First-principles data

At the TPSS level, trigonal Zr3TiSb2As2 (space group P3m1) (P3m1 ordering, 20% unlike pairs) shows an electronic DOS in a window of about ±0.4 eV centered on the Fermi energy of 0.377 states/eV per atom.

According to r2SCAN meta-GGA, cubic VAu3 (space group Pm-3m) (tetrahedral spin order) has an electronic DOS in a window of about ±0.4 eV centered on the Fermi energy of 0.769 states/eV per atom, a largest atomic spin magnetic moment of 2.609 Bohr magnetons and an energy with respect to the calculation started from parallel spins of 96.50 meV per V atom.

At the GGA-PBEsol level, Sn3Hg3Se2Te4 (space group C2/m) (C2/m order with 50% unlike pairs) shows an electronic DOS in a window of about ±0.4 eV centered on the Fermi energy of 0.397 states/eV per atom and a ΔE relative to the Cm configuration of -1.235 meV atom⁻¹.

According to HISS, tetragonal CuCo2Al3 (space group I4/mmm) ([100], [001] shear strain component = +4.5%) has an electronic DOS in a window of about ±0.4 eV centered on the Fermi energy of 0.267 states/eV per atom, a strain energy of 10.51 meV atom⁻¹ and a shear stress τ of 6.514 GPa.